Simulation summary

## ordered Mg0.4Cd0.6Te (No. 166)
r2SCAN results
density: 6.189 g/cm³
mean distance to the nearest neighbour: 3.011 Å
lattice constant a: 4.261 Å
lattice constant c: 52.40 Å
mean distance from the Te site to its 6 nearest neighbours: 3.017 Å

## Cs2Li2Cd2Te3Se (No. 5)
HSE06 results
density: 4.819 g/cm³
mean distance to the nearest neighbour: 2.977 Å
lattice constant a: 6.512 Å
lattice constant b: 15.70 Å
lattice constant c: 6.514 Å
β of the conventional cell: 90.45 °

## ZrTiPt2Cu2In2 (No. 115)
r2SCAN results
density: 11.12 g/cm³
mean distance to the nearest neighbour: 2.741 Å
lattice constant a: 4.522 Å
lattice constant c: 6.471 Å
mean distance from the Pt site to its 14 nearest neighbours: 2.965 Å

## Ga3BN2P2 (No. 115)
r2SCAN results
density: 4.794 g/cm³
mean distance to the nearest neighbour: 1.993 Å
lattice constant a: 3.357 Å
lattice constant c: 9.527 Å
mean distance from the Ga site to its first shell of neighbours: 1.987 Å